Calculated properties

NdSBr (space group P2<sub>1</sub>/c, no. 14) | PBEsol | E<sub>form</sub> -2.08 eV/atom
Ag<sub>2</sub>AlF<sub>5</sub> (space group Immm, no. 71) | r2SCAN+D3(BJ)+SOC | calculated band gap 2.04 eV
Y4Zr3O12 (space group R-3), (0001) surface, 8.8 Å film | LDA | E<sub>vac</sub> − E<sub>CBM</sub> 2.72 eV
A15 Nb<sub>3</sub>Sn (space group Pm-3n, no. 223), Ta at the Nb position, 1-in-24 replacement | N12 (remark: doubtful: the cells may differ in a second way, such as a distortion that only some of them made, so their differences needn't come from the stated change) | DOS within ~0.4 eV of E<sub>F</sub> 1.153 states/eV per atom
InGa2Al2As5 (space group Cm) | PET-MAD-S 1.6 (machine-learned potential) | incompressibility 76 GPa
SrMnZrN3, (110) film, about 9 Å thick (on the ordered crystal's own axes), with Ca for the outermost Sr | PBEsol | maximum site-projected spin moment 1.397 Bohr magnetons
ordered InP<sub>0.25</sub>As<sub>0.75</sub>(010) surface (space group Pmn2<sub>1</sub>, no. 31), t<sub>film</sub> = 17.1 Å | PET-MAD-S 1.6+D3(BJ) (machine-learned potential) | E<sub>surf</sub> 0.70 J m⁻²
In<sub>2</sub>SiS<sub>3</sub> (space group P-1, no. 2), ultrathin sheet, 3L | r2SCAN+rVV10 | E<sub>vac</sub> − E<sub>VBM</sub> 5.00 eV